Simulation summary

[r2SCAN + T-matrix] 3C-SiC [F-43m], Ni on Si's site, charge +2 (remark: not checked against measurements; the defect's scattering is probably a little low; a weak resonance can come from the cell's size): resonance frequency for phonon scattering = 6.2 THz
[r2SCAN + T-matrix] Si, Pt_{Si}, neutral (remark: not checked against measurements; rough, as its electronic state depends on the k-points; rough, as an atom is too loosely held to be harmonic): resonance frequency for phonon scattering = 0.75 THz
[HSE06 (partly with r2SCAN force constants) + T-matrix] wurtzite GaN [P63mc], Pb on Ga's site, charge +1 (remark: not checked against measurements; the defect's scattering is probably a little low; a weak resonance can come from the cell's size; from a small supercell, whose images affect the defect strongly): resonance frequency for phonon scattering = 2.8 THz
[HSE06 (partly with r2SCAN force constants) + T-matrix] cubic C [Fd-3m], Mg_{i}, neutral (remark: not checked against measurements; from a small supercell, whose images affect the defect strongly): resonance frequency for phonon scattering = 8.7 THz